Computed values

short-circuited W(110)/ZrO<sub>2</sub>(001)/W(110) capacitor with a polar Pca2_1 film, 8 cation planes thick, bcc W strained to fit the film, abrupt single-domain model, polarization counted from cubic fluorite, with 1/2 O removed and 1/2 F added for each outermost cation at its top interface, polarized away from the top interface by TASK on r²SCAN+rVV10 geometries (remark: not checked against measurements) → electron barrier shift ΔΦ<sub>e</sub> at the upper interface (nonstoichiometric minus stoichiometric) -0.19 eV
short-circuited W(110)/Hf<sub>0.5</sub>Zr<sub>0.5</sub>O<sub>2</sub>(001)/W(110) capacitor with a polar Pca2_1 film, 8 cation planes thick, ordered alloy, bcc W strained to fit the film, abrupt single-domain model, polarization counted from cubic fluorite, with Sc in place of all the outermost cations and 1/2 O removed for each outermost cation at its top interface, polarized away from the top interface by TASK on r²SCAN+rVV10 geometries (remark: not checked against measurements) → electron barrier shift ΔΦ<sub>e</sub> at the upper interface (nonstoichiometric minus stoichiometric) 0.87 eV
a shorted capacitor of wurtzite Al0.67Sc0.33N (0001) between Ru(0001) electrodes, 8 cation planes thick, ordered alloy with zigzag chains of the rarer cation, hcp Ru strained to fit the film, abrupt single-domain model, with 1 N added for each outermost cation at its top interface, polarized toward the top interface by PBEsol on r²SCAN+rVV10 geometries (remark: not checked against measurements) → electron barrier shift ΔΦ<sub>e</sub> at the upper interface (nonstoichiometric minus stoichiometric) 0.19 eV
a shorted capacitor of polar (Pca21) Hf0.5Zr0.5O2 (111) between Pt(111) electrodes, 6 cation planes thick, ordered alloy, fcc Pt strained to fit the film, abrupt single-domain model, polarization counted from cubic fluorite, with Si in place of all the outermost cations at its top interface, polarized toward the top interface by RPBE on r²SCAN+rVV10 geometries (remark: not checked against measurements; an electrode reconstructed; rough, as the potential in the film isn't linear; an electrode reconstructed in the reference capacitor) → electron barrier shift ΔΦ<sub>e</sub> at the upper interface (nonstoichiometric minus stoichiometric) -0.56 eV
shorted Hf<sub>0.5</sub>Zr<sub>0.5</sub>O<sub>2</sub>-based FeCAP (Pca21 phase, (111) orientation) with Rh(111) electrodes, 6 cation planes thick, ordered alloy, fcc Rh strained to fit the film, abrupt single-domain model, polarization counted from cubic fluorite, with 1/2 O added and 1/2 H added for each outermost cation at its top interface, polarized away from the top interface by LDA on r²SCAN+rVV10 geometries (remark: not checked against measurements) → electron barrier shift ΔΦ<sub>e</sub> at the upper interface (nonstoichiometric minus stoichiometric) 0.22 eV
ferroelectric Pca2_1 ZrO<sub>2</sub>(001) film sandwiched between Ti-terminated TiN(111) electrodes under short-circuit conditions, 8 cation planes thick, rock-salt TiN strained to fit the film, abrupt single-domain model, polarization counted from cubic fluorite, with 1/2 H added for each outermost cation at its top interface, polarized toward the top interface by r²SCAN+rVV10 (remark: not checked against measurements; a band edge is near the Fermi level in r2SCAN+rVV10, so carriers may spill into the film in the reference capacitor; electrons in the film probably pin an interface's barrier in the reference capacitor) → electron barrier shift ΔΦ<sub>e</sub> at the upper interface (nonstoichiometric minus stoichiometric) 0.39 eV
a shorted capacitor of wurtzite Al0.67Sc0.33N (0001) between Pt(111) electrodes, 8 cation planes thick, ordered alloy with zigzag chains of the rarer cation, fcc Pt strained to fit the film, abrupt single-domain model, with Sc in place of all the outermost cations at its top interface, polarized away from the top interface by r²SCAN+rVV10 (remark: not checked against measurements) → electron barrier shift ΔΦ<sub>e</sub> at the upper interface (nonstoichiometric minus stoichiometric) 0.42 eV
RuAl(110)/FE-Hf<sub>0.5</sub>Zr<sub>0.5</sub>O<sub>2</sub>(001) (Pca2_1)/RuAl(110) junction at zero bias (short circuit), 8 cation planes thick, ordered alloy, CsCl-type RuAl strained to fit the film, abrupt single-domain model, polarization counted from cubic fluorite, with 1 O removed for each outermost cation at its top interface, polarized away from the top interface by r²SCAN+rVV10 (remark: not checked against measurements) → electron barrier shift ΔΦ<sub>e</sub> at the upper interface (nonstoichiometric minus stoichiometric) -0.14 eV